Calculated properties

* Li5NbAl2 (R-3m): r2SCAN largest atomic moment 0.54 μB, magnetisation 0.00 T, size of the spin polarisation at Fermi level 0.0 %, lead of parallel spins over the best other order -9 meV per magnetic atom
* Ca2MgNi3N3 (Amm2): r2SCAN (remark: the magnetic order is undecided) largest atomic moment 0.61 μB, magnetisation 0.08 T, size of the spin polarisation at Fermi level 9 %, lead of parallel spins over the best other order 0.4 meV per magnetic atom
* LiTi3In2 (P2/m): r2SCAN largest atomic moment 0.93 μB, magnetisation 0.00 T, size of the spin polarisation at Fermi level 0.0 %, lead of parallel spins over the best other order -65 meV per magnetic atom
* HfZr2Co (Cmcm): r2SCAN largest atomic moment 0.88 μB, magnetisation 0.00 T, size of the spin polarisation at Fermi level 0.0 %, lead of parallel spins over the best other order -32 meV per magnetic atom
* NiFeF6 (P-1): r2SCAN+U largest atomic moment 3.98 μB, magnetisation 0.00 T, lead of parallel spins over the best other order -34 meV per magnetic atom
* MnCr2Se4 (C2/m): r2SCAN largest atomic moment 4.34 μB, magnetisation 0.87 T, lead of parallel spins over the best other order 24 meV per magnetic atom
* Sc2ZrIn (P4/mmm): r2SCAN largest atomic moment 0.83 μB, magnetisation 0.30 T, size of the spin polarisation at Fermi level 12 %, lead of parallel spins over the best other order 16.2 meV per magnetic atom
* HgNb3S6 (P-6m2): r2SCAN largest atomic moment 0.41 μB, magnetisation 0.00 T, size of the spin polarisation at Fermi level 0.0 %, lead of parallel spins over the best other order -8 meV per magnetic atom
* YbNiBC (P4/nmm): r2SCAN largest atomic moment 0.61 μB, magnetisation 0.00 T, size of the spin polarisation at Fermi level 0.0 %, lead of parallel spins over the best other order -6 meV per magnetic atom
* ThCoSi (I41md): r2SCAN largest atomic moment 0.77 μB, magnetisation 0.15 T, size of the spin polarisation at Fermi level 1 %, lead of parallel spins over the best other order 10 meV per magnetic atom
* SrAs (R-3m): r2SCAN+rVV10 largest atomic moment 0.14 μB, magnetisation 0.01 T, size of the spin polarisation at Fermi level 49 %, lead of parallel spins over the best other order 11.5 meV per magnetic atom
* LuFeCuGe2 (I-4m2): r2SCAN largest atomic moment 2.39 μB, magnetisation 0.00 T, size of the spin polarisation at Fermi level 0.0 %, lead of parallel spins over the best other order -45.7 meV per magnetic atom
* BiNi3Se6 (R-3): r2SCAN largest atomic moment 0.93 μB, magnetisation 0.00 T, size of the spin polarisation at Fermi level 0.0 %, lead of parallel spins over the best other order -5 meV per magnetic atom
* VH (Cccm): r2SCAN largest atomic moment 1.12 μB, magnetisation 0.00 T, size of the spin polarisation at Fermi level 0.0 %, lead of parallel spins over the best other order -76 meV per magnetic atom
* AuCrSe2 (R-3m): r2SCAN+rVV10 largest atomic moment 2.86 μB, magnetisation 0.00 T, lead of parallel spins over the best other order -4.1 meV per magnetic atom
* GdGeSbO6 (P312): r2SCAN (remark: the magnetic order is undecided) largest atomic moment 6.88 μB, magnetisation 0.73 T, lead of parallel spins over the best other order 0.0 meV per magnetic atom